First-principles data

Compound	Symmetry	Functional	Volume [Å³ per atom]
tetragonal Tl₄SiS₄	I4̄	PBE	29.3
perovskite lanthanum tungsten nitride	-	r2SCAN+D4	12.9